Calculations on CsRbTeF6 [P3] (+0.5% biaxial strain in the (0001) plane) with r2SCAN meta-GGA (remark: without LO-TO splitting) yield a highest phonon wavenumber at q = 0 (without LO–TO splitting) of 523 cm^-1.
With DFT (PBEsol), we obtain for rutile SnO2 [P4_2/mnm, tetragonal] (-1.2% uniaxial strain along [100]) (remark: without LO-TO splitting) a highest phonon wavenumber at q = 0 (without LO–TO splitting) of 736 cm^-1. As measured, unstrained SnO2 (rutile, P42/mnm) has a highest zone-centre phonon of 782 cm⁻¹ (single crystal, B2g).
Calculations on ZrNb2N [P4/nmm, tetragonal] with r2SCAN meta-GGA (remark: without LO-TO splitting) yield a highest phonon wavenumber at q = 0 (without LO–TO splitting) of 528 cm^-1.
Calculations on In2Al2PAs3 [P3m1] (-2.4% biaxial strain in the (10-10) plane) with DFT (PBEsol) (remark: without LO-TO splitting) yield a highest phonon wavenumber at q = 0 (without LO–TO splitting) of 438 cm^-1.